Computed values

crystal, system, theory, IP [eV]
WSeTe, sheet, PBEsol, 4.87